Computed values

formula  system  theory  remark  segregation energy from a substitutional site in bulk Ru (negative if bound) (most stable site) [eV]
Co at the Σ7 (0001) twist grain boundary in hcp Ru  one solute atom per 1.33 nm²  DFT (PBEsol)  the same calculation in r2SCAN missed its lab check  -0.19